1. Al6Co5Ru (space group Cmmm): SevenNet-0 (machine-learned potential) E_f -0.64 eV per atom
2. Al2YLa(110) slab (space group P4/mmm), 15.5-Å-thick slab: PET-MAD-S 1.6 (machine-learned potential) specific surface energy 1.04 J m⁻²
3. Au5YLa4(110) slab (space group P4/mmm), 10.4-Å-thick slab: DFT-HSE06 calculated VBM–CBM gap 0.00 eV
4. ordered Sc0.25Al0.75N (space group Amm2): DFT-HSE06 calculated largest gap near EF 4.149 eV, calculated gap between the highest occupied and lowest unoccupied levels 4.149 eV
5. Ti2HfTe6 (space group P-31m), nanosheet, 4 monolayers: HISS D(E) averaged from about 0.2 eV below to about 0.2 eV above EF 0.197 states/eV per atom
6. CuAl2-type NiTa2 (space group I4/mcm), Pd_Ni, 1/8 substitution: DFT-r2SCAN D(E) averaged from about 0.4 eV below to about 0.4 eV above EF 0.833 states/eV per atom
7. ZrTi2V2N5 (space group R-3m), C substituting for N (next to 6 V), 1 in 20: DFT-PBEsol substitution energy E_sub 1.17 eV
8. InTlF3(010) slab (space group C2/m), 6.5-Å-thick slab: DFT-r2SCAN mean NN distance 2.191 angstrom, slab thickness d between the centres of the outermost atoms 4.792 angstrom, minimum nearest-neighbour distance 2.078 angstrom